{"formula": "CaPt₃Al₅", "sg": "Cmcm, no. 63", "xc": "r²SCAN", "unscreened Drude plasma energy [eV]": 4.52, "lowest principal unscreened plasma frequency [eV]": 2.83, "lowest plasmon frequency [eV]": 16.52, "localized surface plasmon resonance quality factor −ε_1/ε_2 at 633 nm": 0.92, "solar absorptivity of the opaque material [%]": 35, "luminous transmittance T_lum for a 10 nm thin film [%]": 39}
{"formula": "BaPdTlPb", "sg": "Cmc21", "xc": "r²SCAN", "unscreened Drude plasma energy [eV]": 3.77, "lowest principal unscreened plasma frequency [eV]": 3.60, "lowest plasmon frequency [eV]": 10.10, "solar absorptivity of the opaque material [%]": 45, "luminous transmittance T_lum for a 10 nm thin film [%]": 26, "energy width ΔE of the hyperbolic window [eV]": 0.00}
{"formula": "LaNi₂SbP", "sg": "P4/nmm, no. 129", "xc": "r²SCAN", "unscreened Drude plasma energy [eV]": 3.44, "lowest principal unscreened plasma frequency [eV]": 2.34, "lowest plasmon frequency [eV]": 16.00, "solar absorptivity of the opaque material [%]": 47, "luminous transmittance T_lum for a 10 nm thin film [%]": 30, "energy width ΔE of the hyperbolic window [eV]": 0.00}
{"formula": "IrPd₅", "sg": "Cmmm, no. 65", "xc": "r²SCAN", "unscreened Drude plasma energy [eV]": 5.46, "lowest principal unscreened plasma frequency [eV]": 4.92, "lowest plasmon frequency [eV]": 7.93, "localized surface plasmon resonance quality factor −ε_1/ε_2 at 633 nm": 0.94, "solar absorptivity of the opaque material [%]": 22, "luminous transmittance T_lum for a 10 nm thin film [%]": 17}
{"formula": "Ti₅Rh₆Pd", "sg": "Immm, no. 71", "xc": "r²SCAN", "unscreened Drude plasma energy [eV]": 2.71, "lowest principal unscreened plasma frequency [eV]": 2.42, "lowest plasmon frequency [eV]": 10.64, "solar absorptivity of the opaque material [%]": 43, "luminous transmittance T_lum for a 10 nm thin film [%]": 17, "energy width ΔE of the hyperbolic window [eV]": 0.00}
{"formula": "Zr₂Ti", "sg": "Pnma, no. 62", "xc": "r²SCAN", "unscreened Drude plasma energy [eV]": 2.32, "lowest principal unscreened plasma frequency [eV]": 2.05, "lowest plasmon frequency [eV]": 16.02, "localized surface plasmon resonance quality factor −ε_1/ε_2 at 633 nm": 0.18, "solar absorptivity of the opaque material [%]": 36, "luminous transmittance T_lum for a 10 nm thin film [%]": 17}
{"formula": "Mn₃Ir", "sg": "P4/mmm, no. 123", "xc": "r²SCAN", "unscreened Drude plasma energy [eV]": 4.31, "lowest principal unscreened plasma frequency [eV]": 3.50, "lowest plasmon frequency [eV]": 21.22, "solar absorptivity of the opaque material [%]": 41, "luminous transmittance T_lum for a 10 nm thin film [%]": 14, "energy width ΔE of the hyperbolic window [eV]": 0.00}
{"formula": "SrY₂Ir₂", "sg": "I4/mmm, no. 139", "xc": "r²SCAN", "unscreened Drude plasma energy [eV]": 2.68, "lowest principal unscreened plasma frequency [eV]": 2.62, "lowest plasmon frequency [eV]": 11.86, "solar absorptivity of the opaque material [%]": 52, "luminous transmittance T_lum for a 10 nm thin film [%]": 31, "energy width ΔE of the hyperbolic window [eV]": 0.00}